{"compound": "Al2AsSb", "space_group": "R3m", "system": "(11-20) slab, slab thickness = 4.2 Å", "method": "DFT (PBEsol)", "E_vac − E_VBM [eV]": 5.28}
{"compound": "InGaSe2", "space_group": "R3m", "system": "free-standing 2D crystal, layer count 3", "method": "PBE+D3(BJ)", "remark": "doubtful", "E_vac − E_VBM [eV]": 5.13}
{"compound": "InGa4P5", "space_group": "R3m", "system": "(11-20) slab, slab thickness = 3.9 Å", "method": "DFT (PBEsol)", "E_vac − E_VBM [eV]": 5.55}
{"compound": "PbSi9", "space_group": "R3m", "system": "(11-20) slab, slab thickness = 5.9 Å", "method": "DFT (r2SCAN)", "E_vac − E_VBM [eV]": 4.07}